Calculated properties

Crystal & Symmetry & Functional & Mass per unit volume [g/cc] & Energy above the convex hull of competing phases [meV atom⁻¹] & Cohesive energy (E_coh) [eV/atom] \\
\hline
Y2TaTe5 & P312 & r²SCAN+rVV10 & 6.35 & 59 & 4.85 \\